First-principles data

According to r²SCAN, Ru7Pa4As6 (space group Im-3m) has a shear modulus μ of 88 GPa and a Young modulus of 229 GPa.

At the r2SCAN+rVV10 level, Mg3VS4 (space group Pm-3m) (temperature: 300) (remark: without scattering by spins) shows a max. principal κL (300 K, BTE, r2SCAN) of 22.06 W/m-K, a directionally averaged lattice thermal conductivity κl at room temperature for a monoisotopic composition (Peierls–Boltzmann equation, r2SCAN) of 22.81 W/m-K, a lattice contribution to the thermal conductivity along a at room temperature (Boltzmann transport, r2SCAN functional) of 22.06 W/m-K, a r2SCAN lattice thermal conductivity κL in the b direction at room temperature from the phonon Boltzmann equation of 22.06 W/m-K and a lattice thermal conductivity along the c axis at room temperature (BTE, r2SCAN) of 22.06 W/m-K.

According to r2SCAN+U, LiFe2F7 (space group P21/c) has a volume per atom of 11 Å³ per atom.

According to HSE06 with spin-orbit coupling, Pb2Cd3O7 (space group Cmc21) has a calculated E_gap of 0.8 eV.